Computed values

CoGdIrSi2 (I-4m2) by r²SCAN → shear modulus 108 GPa, Young's modulus 266 GPa